Task: estimate the a test of r2SCAN+U's magnetic order (no splitting calculated) result for monoclinic CoO2 (#12) (remark: not an altermagnet).
Answer: average altermagnetic splitting ⟨ΔE⟩ from HSE06 0.000 eV

Task: estimate the the RPA on a second structure type (on r2SCAN's orbitals) result for cubic CdO (#225).
Answer: ΔE_RPA (zinc blende − this structure) 93 meV per atom

Q: What does r²SCAN give for orthorhombic Al5Zn2Ag4La2Ca (#71)?
A: The total magnetic moment per atom is 0.00 μ_B/atom.

Task: estimate the r²SCAN result for NiAs-type BiNi.
Answer: total magnetic moment per atom 0.00 μ_B/atom